Calculated properties

full-Heusler Co2FeAl(100)/orthorhombic Sr3Sn2O7(100) interface; r2SCAN+rVV10 (remark: this method failed a lab check: work of separation); work of separation 1.25 J/m²